Simulation summary

L12 Cu3Ag, V(Ag)^0, 32-atom cell by r2SCAN => density of states within about 0.4 eV of the Fermi level 0.294 states/eV per atom
TiCrN2 [No. 123] by PBEsol => density of states within about 0.4 eV of the Fermi level 0.502 states/eV per atom, spin polarisation near the Fermi level 20.85 %, largest spin moment on one atom 2.277 μB
Zn2La [No. 227], C(i)^0, 24-atom cell by PBE => density of states within about 0.4 eV of the Fermi level 0.630 states/eV per atom
TaNbC2 [No. 166] by r²SCAN+SOC => density of states within about 0.4 eV of the Fermi level 0.329 states/eV per atom
WC [No. 160] by rev-vdW-DF2 => density of states within about 0.4 eV of the Fermi level 0.409 states/eV per atom
WReO6 [No. 127] by PBEsol => density of states within about 0.4 eV of the Fermi level 0.162 states/eV per atom
TaNbAsP [No. 44] by r2SCAN => density of states within about 0.4 eV of the Fermi level 0.201 states/eV per atom
WVS2Te2 [P3m1], Br substituting for Te (next to 3 W), 12.5% Br by vdW-DF => density of states within about 0.4 eV of the Fermi level 0.448 states/eV per atom, spin polarisation near the Fermi level -14.16 %, net spin moment of the cell 2.04 μB, largest spin moment on one atom 0.491 μB
Co2NiSi6 [No. 12], Zn(Si) (next to 4 Co), 1 in 24 by PBE => density of states within about 0.4 eV of the Fermi level 0.295 states/eV per atom
WAl4 [No. 87], Mo(W), 1 in 5 by PBE => density of states within about 0.4 eV of the Fermi level 0.461 states/eV per atom
Fe2Co3NiO8 [R-3m] by PBE => density of states within about 0.4 eV of the Fermi level 0.615 states/eV per atom, spin polarisation near the Fermi level -40.93 %, largest spin moment on one atom 3.647 μB
TiTa3C3 [No. 160], P(C) (site 1 of 3), 4.76% P by LDA => density of states within about 0.4 eV of the Fermi level 0.437 states/eV per atom
MoAlB MAB phase by PBEsol => density of states within about 0.4 eV of the Fermi level 0.238 states/eV per atom
Nb2CN [No. 156], Ta(Nb) (site 1 of 6), 16.7% Ta by SCAN => density of states within about 0.4 eV of the Fermi level 0.378 states/eV per atom
ReRuB4 [No. 187] by WC => density of states within about 0.4 eV of the Fermi level 0.204 states/eV per atom
In3NPAs [No. 156], S(N), 1 in 4 by PBE => density of states within about 0.4 eV of the Fermi level 0.102 states/eV per atom